Simulation summary

Q: What does r2SCAN give for Fe4Co5 in I4/mmm?
A: The polycrystalline shear wave velocity is 3.630 km/s and the Debye temperature from elastic constants is 534.5 K.

Task: estimate the MS1 result for Y6HgIn5 in Cmmm, no. 65.
Answer: N(E) within ~0.4 eV of E_F 0.585 states/eV per atom

Q: What does LDA give for η2-AlCu in C2/m (+2.25% biaxial strain in the (001) plane)?
A: The N(E) within ~0.2 eV of E_F is 0.215 states/eV per atom.

Task: estimate the PBEsol result for UNiSb2 in P4/nmm, no. 129 (remark: not the ground state).
Answer: magnetization M 0.41 μB per atom

Q: What does HSE06 give for CoCu2Al4 in C2/m, no. 12 (biaxially strained by +1% in the (001) plane)?
A: The theoretical energy band gap is 0.00 eV.

Q: What does HSE06+D3(BJ) give for C2H6O6 in P21/c, no. 14?
A: The theoretical smallest direct gap is 5.464 eV.

Q: What does MACE-MPA-0 (machine-learned potential) give for TiSn3S8 in R-3m, no. 166?
A: The bulk modulus B_0 is 48 GPa.

Task: estimate the rVV10 result for SiH4 in I-43m, no. 217 (biaxially strained by -0.8% in the (111) plane).
Answer: E(ε) − E(0) 0.081 meV per atom and direction-averaged in-plane stress σ_ip (positive for tension) -0.130 GPa

Q: What does HSE06 give for ordered Mg0.5Zn0.5La2Ag in R-3m, no. 166 (in the MgSc4Ag2Zn lattice)?
A: The theoretical energy band gap is 0.00 eV.

Task: estimate the PET-OMAD-S+D3(BJ) (machine-learned potential) result for K2MgI4 in Cmmm, no. 65.
Answer: lowest optical phonon frequency at Γ (imaginary shown as negative) 40.67 cm⁻¹

Q: What does r2SCAN give for ordered MnAl0.5Ga0.5Ge in Imma, no. 74 (ferromagnetic)?
A: The magnetization M is 0.75 μB per atom.

Task: estimate the BLYP result for Sn3Cd3Se5Te in P4mm, no. 99 (remark: doubtful: it includes the strain energy of another functional's geometry).
Answer: formation energy per atom -0.43 eV/atom

Task: estimate the PET-OMat-S (machine-learned potential) result for TiCu2Al in P63/mmc (+1.5% biaxial strain in the (0001) plane).
Answer: E(ε) − E(0) 5.495 meV per atom and direction-averaged in-plane stress σ_ip (positive for tension) 4.030 GPa

Q: What does r2SCAN give for Zr5Au4Co in P4/mmm, no. 123 (remark: doubtful)?
A: The N(E) within ~0.2 eV of E_F is 0.822 states/eV per atom.

Q: What does LDA give for β-SnSe (+2% strain applied along the [001] axis)?
A: The theoretical energy band gap is 0.15 eV.
In experiments on unstrained SnSe (phase not stated), the band gap is 0.9 eV (indirect, bulk).

Task: estimate the r2SCAN result for NiCr2SnO6 in R3.
Answer: mass density 6.036 g cm⁻³, mean nearest-neighbour distance 1.987 Å, lattice parameter along the a axis 5.113 Å, cell parameter along the c axis 13.76 Å and average distance from the Ni site to its 6 nearest neighbors 2.077 Å

Task: estimate the CHGNet 0.3.0 (machine-learned potential) result for W in I4/mmm (remark: doubtful: it relaxed to a cell whose proportions differ from the given one's by over 8%).
Answer: C11 355.8 GPa, C12 221.8 GPa, C13 289.9 GPa, C33 359.5 GPa and C44 53.88 GPa

Q: What does MACE-MPA-0 (machine-learned potential) give for HgZn6Te7 in R3m?
A: The lowest optical phonon frequency at Γ (imaginary shown as negative) is 19.08 cm⁻¹.

Task: estimate the HSE06 result for NaLiZnO2 in P3m1, no. 156.
Answer: theoretical smallest direct gap 3.378 eV and m_h* (harmonic average over directions) 1.175 m0

Task: estimate the PBEsol result for Tl-2212 (Ba2CaCu2Tl2O8) (pressurized to 4 GPa).
Answer: theoretical energy band gap 0.00 eV

Task: estimate the r2SCAN result for ordered CsK0.5Rb0.5Se3 in Cm, no. 8.
Answer: formation energy per atom -0.98 eV/atom

Task: estimate the vdW-DF result for RuIr in P-3m1, no. 164 (biaxially strained by -1% in the (0001) plane) (remark: doubtful: the average over energy may be far from the value at the Fermi level itself, and can even change the other way).
Answer: N(E) within ~0.2 eV of E_F 0.981 states/eV per atom

Q: What does HSE06 give for Mg2LaTaO6 in R-3, no. 148 (pressurized to 7.5 GPa)?
A: The theoretical smallest direct gap is 6.003 eV and the median photon energy hν for optical transitions is 10.55 eV.

Q: What does HSE12 give for Fe2Ni in P-3m1?
A: The magnetization M is 2.59 μB per atom.